First-principles data

Crystal & Case & Theory & Remark & Result \\
\hline
gaseous AlFBr & name: bromofluoroaluminium & B2GP-PLYP-D3(BJ)//ωB97X-D3(BJ) & not checked against measurements & VIE 8.92 eV; vertical EA 1.74 eV; electron affinity (adiabatic) 2.20 eV; vertical photodetachment energy of the anion 2.68 eV \\
gaseous Si(NHSiMe3) & name: (trimethylsilylamido)silicon & CCSD(T)//ωB97X-D3(BJ) & not checked against measurements & VIE 6.46 eV; adiabatic ionisation energy 6.16 eV \\
gaseous BH2F & name: fluoroborane & CCSD(T)//ωB97X-D3(BJ) & - & VIE 12.80 eV; adiabatic ionisation energy 11.98 eV \\
gaseous ZrCl(NH2)3 & name: triamidochlorozirconium & B2GP-PLYP-D3(BJ)//ωB97X-D3(BJ) & not checked against measurements & VIE 9.59 eV; adiabatic ionisation energy 8.62 eV \\
gaseous MoMeCl & name: chloro(methyl)molybdenum & PBE0-D3(BJ)//ωB97X-D3(BJ) & not checked against measurements & VIE 8.17 eV; adiabatic ionisation energy 8.02 eV; vertical EA 0.66 eV; electron affinity (adiabatic) 1.48 eV; vertical photodetachment energy of the anion 2.42 eV \\
gaseous MnMe(CO)3 & name: tricarbonyl(methyl)manganese & B2GP-PLYP-D3(BJ)//ωB97X-D3(BJ) & not checked against measurements; a ground state's spin is unsure & VIE 9.13 eV; adiabatic ionisation energy 7.46 eV \\
gaseous MoOS & name: oxosulfidomolybdenum & CCSD(T)//ωB97X-D3(BJ) & not checked against measurements; spin-contaminated & VIE 8.35 eV; adiabatic ionisation energy 8.20 eV \\
gaseous AsH2(NHtBu) & name: (tert-butylamino)arsine & ωB97M-V//ωB97X-D3(BJ) & not checked against measurements & VIE 8.71 eV \\
gaseous SiH(OH) & name: hydrido(hydroxo)silicon & PBE0-D3(BJ)//ωB97X-D3(BJ) & not checked against measurements & VIE 8.94 eV; adiabatic ionisation energy 8.58 eV; vertical EA 0.33 eV; electron affinity (adiabatic) 0.46 eV; vertical photodetachment energy of the anion 0.54 eV \\
gaseous TaO2(OH) & name: hydroxodioxotantalum & B2GP-PLYP-D3(BJ)//ωB97X-D3(BJ) & not checked against measurements & VIE 10.61 eV; adiabatic ionisation energy 10.06 eV; vertical EA 2.13 eV; electron affinity (adiabatic) 2.27 eV; vertical photodetachment energy of the anion 2.43 eV \\
gaseous TeH(NCO) & name: hydrido(isocyanato)tellurium & r2SCAN-D4//ωB97X-D3(BJ) & not checked against measurements & VIE 8.66 eV; adiabatic ionisation energy 8.59 eV; vertical EA 0.59 eV; electron affinity (adiabatic) 1.73 eV; vertical photodetachment energy of the anion 2.88 eV \\
gaseous Si(OMe)3(OiPr) & name: isopropoxytrimethoxysilane & r2SCAN-D4//ωB97X-D3(BJ) & not checked against measurements & VIE 9.19 eV; adiabatic ionisation energy 8.87 eV \\
gaseous H2CS & name: thioformaldehyde & B2GP-PLYP-D3(BJ)//ωB97X-D3(BJ) & - & VIE 9.28 eV; adiabatic ionisation energy 9.24 eV \\
gaseous CF3 & name: trifluoromethyl radical & r2SCAN-D4//ωB97X-D3(BJ) & not checked against measurements & VIE 11.08 eV; vertical EA 0.23 eV; vertical photodetachment energy of the anion 2.66 eV \\
gaseous As(O)H2 & name: dihydridooxoarsenic & r2SCAN-D4//ωB97X-D3(BJ) & not checked against measurements & VIE 10.18 eV; adiabatic ionisation energy 9.28 eV; vertical EA 1.83 eV; electron affinity (adiabatic) 2.09 eV; vertical photodetachment energy of the anion 2.18 eV \\
gaseous POBr & name: bromooxophosphorus & B2GP-PLYP-D3(BJ)//ωB97X-D3(BJ) & not checked against measurements & VIE 10.89 eV; adiabatic ionisation energy 10.60 eV; vertical EA 1.16 eV; electron affinity (adiabatic) 1.52 eV; vertical photodetachment energy of the anion 1.76 eV \\